crystal; space group; system; functional; remark; result
Ga3N2As; I-4m2; (100) plane strained biaxially by -4.5%; PET-OMAD-S (machine-learned potential); -; "ΔE vs. the undeformed cell 32.91 meV atom⁻¹; average in-plane stress (tensile positive) -8.828 GPa"
gold monobromide (AuBr); P42/ncm; (001) plane strained biaxially by -2.4%; PBE+D3(BJ); -; "ΔE vs. the undeformed cell 3.422 meV atom⁻¹; average in-plane stress (tensile positive) -0.884 GPa"
Ni3Co2Fe5; P2/m; +2% [010] uniaxial strain, lateral dimensions fixed; PBEsol; doubtful; ΔE vs. the undeformed cell 3.815 meV atom⁻¹
ordered MnNi2In0.5Ga0.5; R-3m; -2.4% [1-100] uniaxial strain; PET-OMat-S (machine-learned potential); -; "ΔE vs. the undeformed cell 1.021 meV atom⁻¹; tension-positive uniaxial stress -1.607 GPa"
SnVSe4; -; 2D slab, biaxially strained in plane by -0.8%; PBEsol; -; "ΔE vs. the undeformed cell 0.090 meV atom⁻¹; mean in-plane 2D stress (positive = tensile) -0.446 N/m"
Cd2HgS2Se; P3m1; +1.6% biaxial strain in the (0001) plane, other dimensions held; PET-OMAD-S (machine-learned potential); -; "ΔE vs. the undeformed cell 5.073 meV atom⁻¹; average in-plane stress (tensile positive) 1.904 GPa"
ordered Mo0.75W0.25S2; -; 2D slab, biaxially strained in plane by +0.8%; PET-MAD-S 1.6 (machine-learned potential); -; "ΔE vs. the undeformed cell 2.184 meV atom⁻¹; mean in-plane 2D stress (positive = tensile) 1.447 N/m"
In5NAs4; R3m; strained +4.5% in shear between [0001] and [1-100]; GFN1-xTB (tight binding); doubtful: the cells may differ in a second way, such as a distortion that only some of them made, so their differences needn't come from the stated change; "ΔE vs. the undeformed cell -0.076 meV atom⁻¹; τ 0.390 GPa"
stishovite (silicon dioxide); -; +1.2% [110] uniaxial strain; PBE; -; "ΔE vs. the undeformed cell 1.613 meV atom⁻¹; tension-positive uniaxial stress 5.784 GPa"
SnCu3; P63/mmc; +3% [1-100] uniaxial strain; r2SCAN; doubtful: the k-mesh, or the interpolation on it, may be too coarse; ΔE vs. the undeformed cell 2.585 meV atom⁻¹
ordered In2S2.5Se0.5; C2; +0.5% [100] uniaxial strain; LDA; -; "ΔE vs. the undeformed cell 0.124 meV atom⁻¹; tension-positive uniaxial stress 0.365 GPa"
TaSiC2; P63mc; (0001) plane strained biaxially by +2.4%; SevenNet-0 (machine-learned potential); doubtful: it relaxed to a cell whose proportions differ from the given one's by over 8%; "ΔE vs. the undeformed cell 8.348 meV atom⁻¹; average in-plane stress (tensile positive) 4.868 GPa"
Y4LaN5; R-3m; +2% biaxial (0001) strain at constant perpendicular cell length; PBE; -; "ΔE vs. the undeformed cell 13.58 meV atom⁻¹; average in-plane stress (tensile positive) 6.732 GPa"
ordered YSc0.5In0.5N2; C2/m; (100) plane strained biaxially by -1%; PBE; -; "ΔE vs. the undeformed cell 3.334 meV atom⁻¹; average in-plane stress (tensile positive) -3.886 GPa"
Ta3CN2; Amm2; +1.6% [100] uniaxial strain; PET-OMat-S (machine-learned potential); -; "ΔE vs. the undeformed cell 5.254 meV atom⁻¹; tension-positive uniaxial stress 8.827 GPa"
tantala (Ta2O5); Cmmm; (100) plane strained biaxially by +2%; PET-OMat-S+D3(BJ) (machine-learned potential); -; "ΔE vs. the undeformed cell 15.93 meV atom⁻¹; average in-plane stress (tensile positive) 8.818 GPa"
rutile stannic oxide; P42/mnm; (001) plane strained biaxially by -2%; rigid-ion Morse (force field); -; "ΔE vs. the undeformed cell 12.69 meV atom⁻¹; average in-plane stress (tensile positive) -8.709 GPa"
titanium orthosilicate (TiSiO4); C2; +1.5% biaxial (001) strain at constant perpendicular cell length; PBE; -; "ΔE vs. the undeformed cell 6.487 meV atom⁻¹; average in-plane stress (tensile positive) 3.508 GPa"
ordered W0.6Mo0.4; Fmmm; (001) plane strained biaxially by -2%; PBE; doubtful; ΔE vs. the undeformed cell 21.46 meV atom⁻¹
rock salt aluminum nitride; -; (111) plane strained biaxially by -1.6%; PET-MAD-S 1.6 (machine-learned potential); -; "ΔE vs. the undeformed cell 9.101 meV atom⁻¹; average in-plane stress (tensile positive) -11.34 GPa"
SnSi9; I-4m2; -1% uniaxial strain along [001]; PBEsol; -; "ΔE vs. the undeformed cell 0.716 meV atom⁻¹; tension-positive uniaxial stress -1.060 GPa"
V3NbTa2N6; P-6; (0001) plane strained biaxially by +1%; PBEsol; -; "ΔE vs. the undeformed cell 4.187 meV atom⁻¹; average in-plane stress (tensile positive) 6.692 GPa"
ordered In0.5Ga0.5N; P3m1; (0001) plane strained biaxially by +2.4%; MACE-MPA-0 (machine-learned potential); -; "ΔE vs. the undeformed cell 11.43 meV atom⁻¹; average in-plane stress (tensile positive) 5.324 GPa"
GeBi2Te4; R-3m; -3% biaxial strain in the (0001) plane; r2SCAN+rVV10; -; "ΔE vs. the undeformed cell 14.90 meV atom⁻¹; average in-plane stress (tensile positive) -2.534 GPa"
Fe3GeS4O; P-6m2; (0001) plane strained biaxially by +2.4%; MACE-MPA-0 (machine-learned potential); -; "ΔE vs. the undeformed cell 7.584 meV atom⁻¹; average in-plane stress (tensile positive) 2.563 GPa"
ordered CoGe0.5Si0.5; P21; (001) plane strained biaxially by +2%; PET-OMAD-S+D3(BJ) (machine-learned potential); -; "ΔE vs. the undeformed cell 9.905 meV atom⁻¹; average in-plane stress (tensile positive) 7.039 GPa"
NiCo2Si6; I4/mmm; (110) plane strained biaxially by -0.8%; GFN1-xTB (tight binding); -; "ΔE vs. the undeformed cell 0.789 meV atom⁻¹; average in-plane stress (tensile positive) -1.055 GPa"
GaBO2S; Ima2; strained +1.2% in shear between [010] and [001]; PBE; -; "ΔE vs. the undeformed cell 0.125 meV atom⁻¹; τ 0.248 GPa"
Sn2CuAg5; Pm; (001) plane strained biaxially by +2.4%; PET-MAD-S 1.6 (machine-learned potential); -; "ΔE vs. the undeformed cell 5.260 meV atom⁻¹; average in-plane stress (tensile positive) 1.915 GPa"
Ga2Al2As3Bi; Pm; +3% biaxial (001) strain at constant perpendicular cell length; PET-OMat-S (machine-learned potential); -; "ΔE vs. the undeformed cell 18.06 meV atom⁻¹; average in-plane stress (tensile positive) 3.425 GPa"
cubic BTO; Pm-3m; strained +3.6% in shear between [001] and [110]; PBE; -; "ΔE vs. the undeformed cell 6.237 meV atom⁻¹; τ 4.274 GPa"
ordered Ge0.4Si0.6; Cm; (010) plane strained biaxially by -1%; GFN1-xTB (tight binding); -; "ΔE vs. the undeformed cell 2.202 meV atom⁻¹; average in-plane stress (tensile positive) -1.564 GPa"